{"compound": "pristine Ru(0001)", "system": "surface Ru atom (bonded to 9 Ru, and to Ti of the adsorbate; level with the adsorbate-free surface's top heavy atom; one of 2 alike) beside the adsorbed product of the step Ti(NMe2)3* → Ti(NMe2)2* + NMe2* (earlier: Ti(NMe2)4 dissociates at its bond to NMe2), surface concentration Γ = 0.99 nm⁻²", "method": "r²SCAN ΔSCF on r²SCAN+rVV10 geometries", "remark": "its lab check passed, but had no case like this; the product may have lower forms", "core-level Ru 3d5/2 binding energy (from the Fermi level, calibrated to one measured line) [eV]": 279.57, "core-level Ru 3d5/2 binding-energy shift (relative to the substrate's own line) [eV]": -0.42, "initial-state part of the Ru 3d5/2 shift (relative to the substrate's own line) [eV]": -0.43, "final-state (screening) part of the Ru 3d5/2 shift (relative to the substrate's own line) [eV]": 0.01}